C2/c YNbO₄(010) contacted by P6/mmm YCu₅(10-10) was studied in r2SCAN+rVV10 with HSE06 band edges (remark: this method failed a lab check: a barrier's change between two metals on one substrate), where its n-type SBH equals 0.504 eV and its p-type SBH equals 4.68 eV.

Within r2SCAN+rVV10, Fddd TiSi2(111) on Fm-3m BaO(100) is found to have a shortest nearest-neighbor distance across the interface of 1.72 angstrom and an interface dipole barrier of 3.29 eV.

Within r2SCAN+rVV10 with HSE06 band edges, Fm-3m Au(110) on Imma NiFe2O4(100) [spinel (110)] (remark: this method failed a lab check: a barrier's change between two metals on one substrate) is found to have an n-type SBH of 1.06 eV and a p-type SBH of 1.45 eV.

Within r2SCAN+rVV10, Fm-3m TbAs(100) on Pnnm CuSe2(101) is found to have an ideal work of separation of 0.740 J/m², a shortest nearest-neighbor distance across the interface of 2.40 angstrom and a contact potential difference (CPD) of -1.22 eV.

Within r2SCAN+rVV10, Im-3m Fe(110) on a P4₁2₁2 SiO₂(100) substrate is found to have a shortest nearest-neighbor distance across the interface of 2.02 angstrom.

P4/nmm PbClF(001) contacted by P6₃/mmc Co(0001), lattice match 2 was studied in r2SCAN+rVV10 with HSE06 band edges (remark: this method failed a lab check: a barrier's change between two metals on one substrate), where its n-type SBH equals 0.745 eV and its p-type SBH equals 3.54 eV.

Fm-3m NaBr(100) on a Fd-3m CoAl₂O₄(100) substrate was studied in r2SCAN+rVV10, where its shortest nearest-neighbor distance across the interface equals 2.18 angstrom and its interface dipole barrier equals -1.73 eV.

amorphous Al0.5Si0.5O1.07N0.46 on 4H-SiC was studied in r2SCAN meta-GGA (remark: a learned potential made the glass), where its dielectric layer mass density equals 2.55 g/cm3 and its ε∞ of the gate dielectric equals 2.74.

Fm-3m NaCl(100) with an I4₁/a BaWO₄(001) overlayer was studied in r2SCAN+rVV10 with HSE06 band edges, where its valence band offset ΔEv (positive if lower in NaCl) equals -0.232 eV and its conduction band offset ΔEc (positive if lower in NaCl) equals -0.701 eV.

Within r2SCAN+rVV10 with HSE06 band edges, P42/mnm RuO2(110) on P63mc AlN(10-10) (remark: this method failed a lab check: a barrier's change between two metals on one substrate) is found to have an n-type SBH of 3.74 eV and a p-type SBH of 1.90 eV.

Within r2SCAN+rVV10, Fm-3m CaO(100) on a Cmcm La₃TaO₇(100) substrate is found to have an ideal work of separation of 0.875 J/m², a shortest nearest-neighbor distance across the interface of 2.38 angstrom and an interface dipole barrier of 1.23 eV.

I4/mmm SnF₄(001) contacted by P-6m2 WN(10-10) was studied in r2SCAN+rVV10 with HSE06 band edges (remark: this method failed a lab check: a barrier's change between two metals on one substrate), where its n-type SBH equals 0.0774 eV and its p-type SBH equals 5.47 eV.